[HISS+SOC] Ba₄GaGe₇ (P-6m2): density of states within about 0.4 eV of the Fermi level = 0.439 states/eV per atom
[DFT-PBEsol] BaSr₃Zn₂ (C2/m): density of states within about 0.4 eV of the Fermi level = 1.246 states/eV per atom